Computed values

DFT-r2SCAN predicts that orthorhombic ZnAlON (Pmc21) has a volume of 11.0 A^3/atom.